Calculated properties

According to HSE06-D3(BJ)//r2SCAN+rVV10, the etch step (*Si)GeI3 + H2O(g) → *SiH + GeI3(OH)(g) (H2O breaking the last Ge-Si back bond) on slab of Si(111) whose top-layer atoms are each capped with one H (supercell cross-section 1.15 nm²) (remark: a structure isn't fully relaxed; its electronic state is in doubt; its k-points omit Γ, so the gap may be too wide) has a computed band gap of the thin slab at the transition state, including surface states of 0.63 eV.
At the TASK level, C-site B complexed with H in the vicinity of the interface between SiO2 and basal-plane 4H-SiC (6.4 Å deep in 4H-SiC, interface 1, Si-face (0001) 4H-SiC/SiO2) (remark: one site in one model; shallow levels aren't counted; the passivant doesn't stay bonded at the defect) shows a stable charge state in the p-type limit (E_F at the top of the 4H-SiC valence band) of 0.00 e and a thermodynamically stable charge state with the Fermi level at the 4H-SiC CBM of -2 e.
At the binary-encounter-Bethe (BEB) theory on G0W0 levels//ωB97X-D3(BJ) level, gaseous GaCl2 (name: gallium dichloride) (remark: not checked against measurements) shows a 70 eV total electron ionisation (EI) cross-section of 9.76 Å², a 100 eV total electron ionisation (EI) cross-section of 9.38 Å², a 200 eV total electron ionisation (EI) cross-section of 7.47 Å², a 500 eV total electron ionisation (EI) cross-section of 4.54 Å² and a 1000 eV total electron ionisation (EI) cross-section of 2.83 Å².
According to DFT (PBEsol), an isolated Pd adatom on Zr(0001) has a nearest Zr neighbor distance in the transition-state geometry of the most favorable hop of 2.61 Å, a height h at the TS of the most favorable hop, above the top atom of the clean surface of 1.89 Å and a size of the adatom's Hirshfeld spin moment at the activated state of the easiest hop of 0.00 Bohr magnetons.
At the RPBE//rev-vdW-DF2 level, the reaction Ru(Me-amd)2(CO)2* + O* → Ru(Me-amd)(CO)2* + CH3NC(CH3)(O)NCH3* on Ru(0001) (Me-amd: N,N'-dimethylacetamidinate) (remark: the saddle is only one stage's, and another may be higher; the barrier may be far too high, as the path may not begin at the reactant's lowest pose; DFT didn't follow the whole path) shows an activation energy E_a (reference: reactants adsorbed separately) of 2.17 eV.
At the PBEsol on r2SCAN+rVV10 geometries level, an unsupported 6-cation-layer Hf0.5Zr0.5O2 (-111) slab cleaved from the monoclinic P21/c phase (alternating Hf and Zr planes, bare slab, 1 Zn replacing Hf plus 1 O vacancy per 44 Å² in-plane cell, dopants in the topmost cation layer) (remark: not checked against measurements) shows an E_sol (wurtzite ZnO consumed, monoclinic HfO2 released) of 0.365 eV per Zn and an E_vac offset change vs. undoped film (dopant-side face − far face) of 0.10 eV.
At the r2SCAN meta-GGA level, an O atom (bonded to 2 Ga and 1 Zn at 1.83 to 2.07 Å) in a-GaZnO (Ga:Zn = 5:1) (sample 3, generated by quenching, no defect introduced) (remark: such values missed their lab check; a learned potential made the glass) shows a C_Q(¹⁷O) of 4.74 MHz and an EFG tensor asymmetry of 0.65.
According to r2SCAN on HSE06 geometries, Ga on Hf's site next to Ta on Hf's site in HfZrO4 (Pc) (polar orthorhombic phase, Hf and Zr in alternate (001) planes, charge -1, spin 1/2, about C1 symmetry, nucleus: Ta with 7 O at 1.98 to 2.33 Å, part of the defect and with the most spin) (remark: transition-metal guests' couplings missed their lab check; the orbital term is left out, and may be large; the isotropic part lacks core polarization; in a test radical the isotropic part was over 25% off the all-electron value) has an axial component b of the ¹⁸¹Ta hyperfine tensor (A∥ = A_iso + 2b) of -61.4 MHz.
According to LAK on r2SCAN geometries, an O atom (bonded to 1 In and 2 Ga; 3.74 Å from the defect) at interstitial H (charge -1; as H on metal; nearest metals Zn at 1.7 Å, In at 2.0 Å, Ga at 3.0 Å, In at 3.3 Å and Zn at 3.4 Å) in amorphous In-Ga-Zn oxide (In:Ga:Zn = 3:2:1) (remark: such values missed their lab check; a learned potential made the glass; usually not the lowest form at this charge; includes a lasting rearrangement of the glass) has a C_Q(¹⁷O) of 3.82 MHz.
According to ωB97M-V/SMD//B3LYP-D4 with no outer waters, the aqueous conversion of [MoO(C2H3O2)(OH)2(H2O)2] (distorted octahedral, doublet, ligand bound by 1 carboxyl O) to [MoO(C2H4O2)(OH)3] (trigonal bipyramidal, doublet, ligand bound by 1 carboxyl O, protonated at carboxyl O) (balanced by liquid water; ligand, in any protonation state: acetate) (remark: not checked against measurements) has a ΔG°(25 °C) of 0.0 kJ/mol.
According to r2SCAN molecular dynamics, the recoil ejection of HfCl from the surface of amorphous HfO2 after 0.8 per nm² O-to-2 Cl replacements on the bare surface (20.46 eV recoil along the outward surface normal applied to HfCl as a unit, bridging ligands included, 5 Hf-O and 1 Cl-Hf surface bonds, Hf 1.50 Å beneath the topmost atom, 1.19 nm² supercell, T = 0 K, single MD trajectory, fragment taken as the kicked atoms with any ligands carried along, less any that detached) (remark: a learned potential made the glass) has an E_⊥ of the departing fragment at 110.76 fs of 4.56 eV, an E_⊥ of the departing fragment at 137.45 fs of 3.67 eV, an E_⊥ of the departing fragment at 163.75 fs of 3.53 eV, an E_⊥ of the departing fragment at 194.62 fs of 2.29 eV, an E_⊥ of the departing fragment at 231.51 fs of 1.87 eV and an E_⊥ of the departing fragment at 273.51 fs of 1.68 eV.
At the RPBE//rev-vdW-DF2 level, the reaction SiH3Cl* → SiH2Cl* + H* on Ni/Si-terminated NiSi(111) precovered with 2.6 PF3 per nm² (1.16 nm² cell) (remark: an adsorbed state may be short-lived; the reactant is unbound in this method, so this means little) shows an activation energy from the adsorbed reactant of 0.64 eV.
At the r2SCAN ΔSCF on r2SCAN+rVV10 geometries level, an O atom (bonded to C; one of 3 alike) of intact adsorbed Cr(CO)6 on bare Mo(110) slab (surface coverage 0.89 nm⁻²) (remark: not checked against measurements) shows an O 1s BE shift, initial-state part (adsorbate-free surface WF added, reference: O bonded to C in gas-phase Cr(CO)6) of -0.24 eV.
At the rev-vdW-DF2//r2SCAN+rVV10 level, the removal of one surface atom as Ge(g) on O adsorbed at 1.6 per nm² on H-terminated Ge(111) (one H on each top Ge) (1.25 nm^2 surface supercell) (remark: not checked against measurements; an upper bound) shows a removal energy at the easiest site found, with any ligands taken from the surface of 5.06 eV.
At the r2SCAN+rVV10 level, diamond(111), with one H on each top C atom, after replacing 1.1 H per nm² by Cl (0.88 nm^2 surface supercell) shows a broken backbonds per supercell of 0.
According to r2SCAN+rVV10, t-phase Hf0.5Zr0.5O2 (space group P42/nmc) with 3.12 cation% La and 3.12 cation% P (unstressed, disorder represented by a single Hf15Zr15LaPO64 quasirandom cell) has an effective coordination number (ECN) of P of 4.0, an average bond length of P of 1.562 Å, an effective coordination number (ECN) of O of 3.1 and an average bond length of O of 2.106 Å.